Calculated properties

Within r²SCAN, TiTcCoSn(110) in F4̄3m (6.5 Å thick) is found to have an E_surf of 2.13 J m⁻².

A nanosheet of C₃NH₅Br in P1̄ (2-layer stack) was studied in HSE06+D3, where its ionisation energy equals 7.54 eV.